First-principles data

Within r²SCAN, an In atom (neighbours O at 2.08, 2.08, 2.17, 2.21, 2.22 and 2.48 Å; nearest metal Ga at 3.02 Å; 3.45 Å from the defect) at an O vacancy holding one H (charge 0; as H on metal; the missing O was bonded to 2 In and 1 Ga; nearest metals Ga at 2.0 Å, In at 2.3 Å, In at 2.9 Å, Ga at 3.0 Å and In at 3.5 Å) in InGaZnO$_{4}$ (amorphous, low density, 5.24 g/cm³) (remark: not checked against measurements; a learned potential made the glass; it may ionize in a larger cell; this method's Ga and In couplings were 30 to 70% too small in two measured radicals; the isotropic part lacks core polarization; this form is never the stable one in HSE06) is found to have an isotropic ¹¹⁵In HFCC of 219 MHz, a principal value of A(¹¹⁵In) with the smallest magnitude of 216 MHz, a ¹¹⁵In HFCC (intermediate-magnitude principal component) of 216 MHz and a ¹¹⁵In HFCC (largest-magnitude principal component) of 223 MHz.